CaTiVP3O12 in Cc was studied in r2SCAN+U, where its elastic constant (C46) equals -7.6 GPa. Sn2Mn3 in Pnma was studied in r2SCAN, where its elastic constant (C44) equals 55.7 GPa, its elastic constant (C55) equals 45.8 GPa and its elastic constant (C66) equals 60.7 GPa. Within r2SCAN, Ga3Ni12Fe in P4/mmm is found to have an elastic constant (C11) of 283 GPa, an elastic constant (C12) of 164 GPa, an elastic constant (C13) of 167 GPa, an elastic constant (C33) of 281 GPa, an elastic constant (C44) of 138 GPa and an elastic constant (C66) of 137 GPa. Within r2SCAN, ZrOF2 in Pnna is found to have an elastic constant (C44) of 9.9 GPa, an elastic constant (C55) of 17.3 GPa and an elastic constant (C66) of 6.3 GPa. Within r2SCAN+rVV10, C10H12N2O4Zn in P2/c is found to have an elastic constant (C44) of 11.3 GPa, an elastic constant (C55) of 24.3 GPa, an elastic constant (C66) of 9.6 GPa, an elastic constant (C15) of -14.6 GPa, an elastic constant (C25) of -7.4 GPa and an elastic constant (C35) of -9.9 GPa. pyrite-type OsTe2 was studied in r2SCAN, where its elastic constant (C11) equals 303 GPa, its elastic constant (C12) equals 57.9 GPa and its elastic constant (C44) equals 84.7 GPa. Within r2SCAN, TaMo3B2C2 in Amm2 is found to have an elastic constant (C44) of 193 GPa, an elastic constant (C55) of 181 GPa and an elastic constant (C66) of 284 GPa. ZrO2 in P42/nmc was studied in r2SCAN, where its elastic constant (C11) equals 375 GPa, its elastic constant (C12) equals 228 GPa, its elastic constant (C13) equals 63.4 GPa, its elastic constant (C33) equals 299 GPa, its elastic constant (C44) equals 26.9 GPa and its elastic constant (C66) equals 171 GPa.